{"formula": "TiCo2As2", "sg": "P-3m1, #164", "xc": "DFT (PBEsol)", "volume [Å³/atom]": 14.3}
{"formula": "Mo2S3Se", "sg": "P1", "xc": "HSE06+D3", "volume [Å³/atom]": 18.3}
{"formula": "RbKTeBr4I2", "sg": "Cm, #8", "xc": "PET-OMAD-S+D3(BJ) (machine-learned potential)", "volume [Å³/atom]": 33.7}
{"formula": "Co3CuNi4", "sg": "P2/m", "xc": "EAM (force field)", "volume [Å³/atom]": 11.1}
{"formula": "LaYGa2O6", "sg": "R32", "xc": "HSE06 hybrid DFT", "volume [Å³/atom]": 11.4}
{"formula": "Sr5CaZn4", "sg": "P4/mmm", "xc": "DFT (PBEsol)", "volume [Å³/atom]": 31.3}
{"formula": "Nb4V2Mo3", "sg": "P-3m1", "xc": "DFT (PBEsol)", "volume [Å³/atom]": 15.7}
{"formula": "FrCsH2O2", "sg": "Cm", "xc": "PET-MAD-S 1.6 (machine-learned potential)", "volume [Å³/atom]": 19.3}
{"formula": "AuAgCu2", "sg": "Pmmm, #47", "xc": "r2SCAN+SOC", "volume [Å³/atom]": 14.4}
{"formula": "ordered ZnSn0.5Ge0.5As2", "sg": "I-4, #82", "xc": "r2SCAN meta-GGA", "volume [Å³/atom]": 23.8}
{"formula": "Sc6Co3AsP2", "sg": "C2, #5", "xc": "r2SCAN meta-GGA", "volume [Å³/atom]": 16.7}
{"formula": "SrAg2GaS4", "sg": "I-42m, #121", "xc": "DFT (PBEsol)", "volume [Å³/atom]": 20.9}
{"formula": "CrFe4Rh", "sg": "F-43m, #216", "xc": "MACE-MPA-0 (machine-learned potential)", "volume [Å³/atom]": 12.1}
{"formula": "MgCdZn2Se4", "sg": "Cm", "xc": "DFT (PBEsol)", "volume [Å³/atom]": 24.7}
{"formula": "CaAs2", "sg": "P21/m, #11", "xc": "r2SCAN meta-GGA", "volume [Å³/atom]": 23.2}
{"formula": "HfZrBi", "sg": "Pnma, #62", "xc": "DFT (PBEsol)", "volume [Å³/atom]": 22.8}